Simulation summary

MoCaS2Cl (space group I-4m2), ε_[100] = -3%, uniaxial | LDA | volume per atom 22 Å3/atom
Na3As-type Li3P | PBE | ε_s 12